{"formula": "Cu substituting for Al at the coincidence interface of Al-terminated θ-CuAl2(001) with O-terminated α-quartz SiO2(0001)", "case": "minimum-energy site, 1 antisite/1.08 nm², supercell matching 3:5 surface cells, rotation θ = 15°, ε(SiO2) = 3.5%, -0.4%", "xc": "r²SCAN", "remark": "an idealized interface, with no sites tried inside the SiO2; the partner has distorted; a lower structure may exist", "smallest Cu-Al interatomic spacing involving the antisite atom [Å]": 2.43, "shortest Cu-Cu bond length at the antisite atom [Å]": 2.48, "smallest Cu-O interatomic spacing involving the antisite atom [Å]": 3.29, "Bader charge on the Cu antisite atom [e]": -1.70, "Voronoi volume at the Cu antisite site [Å^3]": 15.3}